- ordered Ta₀.₅Nb₀.₅FeCoGa in No. 115: MS2 net moment 0.25 μB/atom
- RhPd₄Ni₄ (110) in No. 139, 5.6 Å film: r2SCAN net moment 0.67 μB/atom
- V₇Co₆, (101̄1) slab, about 8 Å thick, with Ni for the outermost Co: r2SCAN (remark: doubtful: the cells may differ in a second way, such as a distortion that only some of them made, so their differences needn't come from the stated change) net moment 0.50 μB/atom
- ferrous pyrophosphate (Fe₂P₂O₇) in No. 12, (010)-oriented surface, 12.0 Å film: optB88-vdW net moment 0.73 μB/atom